monoclinic Cs2HfCl4Br2 [C2/m, No. 12], (100) face, 12.7 Å thick by GGA-PBEsol -> electron affinity 2.4 eV
monoclinic Ca4PBr5 [C2/m, No. 12], (010) face, 6.2 Å thick by LDA -> electron affinity 3.3 eV
AgGeSiP3 [Cm], (010) surface, 7.5 Å film by r2SCAN+SOC -> electron affinity 5.1 eV
tetragonal LaZnPO [P4/nmm, No. 129], (100) face, 12.0 Å thick by HSE -> electron affinity 2.2 eV